First-principles data

## Hf4Si2CN (P-3m1)
SevenNet-0 (machine-learned potential) results
compression modulus: 165 GPa